crystal, space group, case, method, remark, result, experiment
Sr2AgGeSi2, Fmmm, -, HISS, -, density of states within about 0.4 eV of the Fermi energy 0.127 states/eV per atom, -
TiYO₃, "R3c, rhombohedral", -, PBEsol+SOC, -, density of states within about 0.4 eV of the Fermi energy 0.415 states/eV per atom; maximum site-projected spin moment 0.782 μB; maximum absolute local orbital moment 0.016 μB, "TiYO3 (Pnma): ordered moment = 0.77 μB (powder, for Ti, low temperature, neutron diffraction)"
V₂Mo₂S₇Se, "P1, triclinic", "point defect Bi_Mo (next to 5 S and 1 Se), site fraction 1/4", rVV10, -, density of states within about 0.4 eV of the Fermi energy 0.562 states/eV per atom, -
Al₂Co₄NbTi, "P4̄m2, tetragonal", -, HSE, -, density of states within about 0.4 eV of the Fermi energy 0.580 states/eV per atom, -
CoVAs, "Pnma, orthorhombic", -, GGA-PBEsol, -, density of states within about 0.4 eV of the Fermi energy 0.913 states/eV per atom; electron spin polarization in an energy window around EF 20.55 %; maximum site-projected spin moment 0.605 μB, -
Al₃ZnRu₂, "P4/mmm, tetragonal", "point defect Li_Zn, site fraction 1/4", HSE, doubtful, density of states within about 0.4 eV of the Fermi energy 0.213 states/eV per atom, -
GaMnGe, "P4/nmm, tetragonal", "point defect Pt_Ge, site fraction 1/8", SOGGA11, -, density of states within about 0.4 eV of the Fermi energy 0.542 states/eV per atom; electron spin polarization in an energy window around EF -25.37 %; net spin magnetisation per cell 14.45 μB; maximum site-projected spin moment 1.921 μB, -
ZnRh₆Ir, "P4/mmm, tetragonal", -, GGA-PBEsol, -, density of states within about 0.4 eV of the Fermi energy 1.047 states/eV per atom, -
Au, Fm-3m, "In substituting for Au, 1 in 27", r²SCAN, doubtful, density of states within about 0.4 eV of the Fermi energy 0.247 states/eV per atom, -
Pt₅Se₈Te₂, "P3m1, trigonal", "point defect V_Se⁰ (site 8 of 8), 45-site supercell", r²SCAN, -, density of states within about 0.4 eV of the Fermi energy 0.282 states/eV per atom, -
Ni₅CoMnFe₅, "Cm, monoclinic", -, HSE, -, density of states within about 0.4 eV of the Fermi energy 0.287 states/eV per atom; electron spin polarization in an energy window around EF -28.40 %; maximum site-projected spin moment 3.758 μB, -
ZnAuPdSc, "F4̄3m, cubic", "point defect Sc_Pd⁰, 32-site supercell", HSE, -, density of states within about 0.4 eV of the Fermi energy 0.443 states/eV per atom, -
AlCo₂Si₂, "P3̄m1, trigonal", "point defect As_Co, 5.56% As doping", r²SCAN+rVV10, -, density of states within about 0.4 eV of the Fermi energy 0.226 states/eV per atom, -
Ni₇Pt₂FeMn₂, "Cmmm, orthorhombic", -, r²SCAN, -, density of states within about 0.4 eV of the Fermi energy 0.523 states/eV per atom; electron spin polarization in an energy window around EF -31.23 %; maximum site-projected spin moment 3.777 μB, -
AlCo₅NbTi, "P4/mmm, tetragonal", "point defect V_Al⁰, 32-site supercell", r²SCAN, -, density of states within about 0.4 eV of the Fermi energy 0.490 states/eV per atom; electron spin polarization in an energy window around EF -31.93 %; net spin magnetisation per cell 6.358 μB; maximum site-projected spin moment 1.324 μB, -
Al₃Cu₂, "P3̄m1, trigonal", "vanadium-on-Al substitution (11-fold site), site fraction 1/18", r²SCAN, -, density of states within about 0.4 eV of the Fermi energy 0.278 states/eV per atom; electron spin polarization in an energy window around EF 6.55 %; net spin magnetisation per cell 3.169 μB; maximum site-projected spin moment 2.492 μB, -